Simulation summary

compound	case	method	remark	reaction threshold energy from thermochemistry at 0 K [eV]
gas-phase dissociative ionization e⁻ + Zr(CH2tBu)Cl3 → ZrCl3⁺ + CH2tBu + 2 e⁻	-	r2SCAN-D4//ωB97X-D3(BJ)	not checked against measurements	10.49
the gas-phase ion-pair formation e⁻ + GaCl2(Me-amd) → GaCl(Me-amd)⁺ + Cl⁻ + e⁻	Me-amd: N,N'-dimethylacetamidinato	r2SCAN-D4//ωB97X-D3(BJ)	not checked against measurements	7.03